First-principles data

We ran PBEsol on Sn2GeSiO8 [No. 65] (-1% biaxial strain in the (010) plane) and found that its cell parameter a is 6.299 angstrom, its b-axis length is 6.507 angstrom, its unit-cell edge length c is 5.961 angstrom, its ρ is 6.336 g/cc, its average nearest-neighbor distance is 1.849 angstrom and its min. O–1NN distance is 1.767 angstrom.